| Compound | Symmetry | Case | Theory | Remark | Result |
|---|---|---|---|---|---|
| Bi3S4 | R-3m | - | rVV10 | - | atomic volume 27.1 Å³/atom |
| BiNaSTe | R3m, No. 160 | - | GGA-PBEsol | - | electron effective mass 0.16 mₑ |
| In8As7Sb | P-4m2 | +2.4% biaxial strain in the (001) plane | HSE06 hybrid DFT | doubtful: the k-mesh, or the interpolation on it, may be too coarse | strain energy per atom 9.603 meV per atom; average in-plane stress (σ_xx + σ_yy)/2 (tensile > 0) 1.701 GPa |
| Zn2BeCdS4 | I-42m, No. 121 | - | PET-OMat-S (machine-learned potential) | - | VRH shear modulus G 33.75 GPa; Hill Young's modulus E_H 87.16 GPa; elastic stiffness coefficient c11 102.5 GPa; elastic stiffness coefficient c12 56.53 GPa; elastic stiffness coefficient c13 54.45 GPa; elastic stiffness coefficient c33 91.48 GPa |